Calculated properties

Crystal, Symmetry, Case, Functional, Remark, Result
NaLi₂Fe₃O₆, "C2/m, monoclinic", -, DFT-PBEsol, doubtful, average volume per atom 9 Å^3/atom
GeTe2, P21/c, at 3 GPa, r2SCAN+D3(BJ), -, cell parameter a 6.763 angstrom; cell parameter along the b axis 8.005 angstrom; lattice parameter c 6.794 angstrom; density 6.248 g/cc; mean nearest-neighbour distance 2.597 angstrom; shortest bond length from Ge to its first coordination sphere 2.595 angstrom
CdHg5S2Se4, P1, -, DFT-r2SCAN, without LO-TO splitting, ω_max(Γ) 263 1/cm
MgCd7SSe7, P3m1, "-1.5% biaxial strain in the (0001) plane, other dimensions held", DD-PBE0, -, computed band gap 1.8 eV
Ag₂SeS, "Cm, monoclinic", -, DFT-r2SCAN, -, average volume per atom 21 Å^3/atom
MgGa₂Te₂Se₂, "C2, monoclinic", -, rev-vdW-DF2, -, effective mass of electrons 0.17 m_e
BaScAu₂, "P4/mmm, tetragonal", -, DFT-HSE06, -, min. optical phonon freq. at Γ (imag. as negative) 58.26 1/cm
CsRbCd₂As₂, "P4mm, tetragonal", -, DFT-PBEsol, -, average volume per atom 30 Å^3/atom